First-principles data

Calculations on epsilon-Fe2N-type tungsten hemicarbide with r²SCAN yield a crystallographic density Dx of 16.82 g/cm^3, a ΔE vs. competing phases of 127 meV/atom and a Fermi-level density of states of 0.55 per eV per atom. Measurements on W2C (hexagonal) find a density of 17.2 g/cm³ (theoretical density).
Calculations on Ti7N8 (titanium nitride) (P-43m, No. 215) with GGA-PBEsol yield a formation energy per atom of -1.75 eV per atom.
With r²SCAN, we obtain for KRh2HgPb5 (I4/mcm) a net spin moment of 0.00 Bohr magnetons per atom.
Calculations on HfTiTl2 (I4/mmm) with r²SCAN yield a crystallographic density Dx of 12.55 g/cm^3, a cohesive energy Ec of 3.74 eV per atom and a Fermi-level density of states of 0.652 per eV per atom.